crystal & case & method & remark & thermochemical threshold energy at 0 K [eV] \\
\hline
reaction Zn(O$_{2}$CH)(g) + e⁻ → Zn⁺(g) + O$_{2}$CH(g) + 2e⁻ & - & r2SCAN-D4//ωB97X-D3(BJ) & not checked against measurements & 11.53 \\
gas-phase dissociative ionization e⁻ + Hnacnac → CH3NC(CH3)CHC(CH3)NH⁺ (rearranged) + CH3 + 2 e⁻ & parent molecule: N,N'-dimethyl-2,4-pentanediimine (enamine) & r2SCAN-D4//ωB97X-D3(BJ) & - & 7.66 \\
electron-induced heterolytic cleavage MoF$_{2}$Cl → MoF$_{2}$⁺ + Cl⁻ in the gas phase & - & ωB97M-V//ωB97X-D3(BJ) & not checked against measurements & 9.25 \\
the gas-phase dissociative electron attachment e⁻ + GeMe3(StBu) → GeMe3⁻ + StBu & - & ωB97M-V//ωB97X-D3(BJ) & not checked against measurements & 2.18 \\